First-principles data

Calculations on neutral V(Sn) (7-fold site) in SrAu3Sn2 (space group P-1) (supercell size: 24 atoms, reference: pure elements) with r²SCAN yield an energy of formation of 0.91 eV.